| compound | symmetry | case | method | result |
|---|---|---|---|---|
| cubic BAs | F-43m | - | r²SCAN with spin–orbit coupling | Seebeck coefficient α at 900 K without doping -56 μV K⁻¹ |
| BaZr2F10 | C2/c | - | HSE | high-frequency relative permittivity 2.23; index of refraction (n) 1.49; optical birefringence 0.011; reflectivity below the band gap 0.039; electronic contribution to the polarizability 13.9 Å³ per formula unit |
| Ca5 Co1 O6 | C2/m, No. 12 | - | r²SCAN+U | root-mean-square displacement of Ca along one axis at 298 K 0.070 Å; root-mean-square displacement of Co along one axis at 298 K 0.092 Å; root-mean-square displacement of O along one axis at 298 K 0.082 Å |
| As2 Ba3 O8 | R-3m, No. 166 | at 300 K | r²SCAN | force from third-order IFCs as % of that from second-order IFCs at classical thermal displacements 17; four-phonon scattering as a percentage of all scattering of heat-carrying phonons 26; percentage of lattice thermal conductivity from wave-like tunnelling 19 |